Calculated properties

Task: estimate the SevenNet-l3i5 (machine-learned potential) result for UNi4Zn (space group F-43m, no. 216) (+2.4% (001) biaxial strain).
Answer: average volume per atom 14 Å^3/atom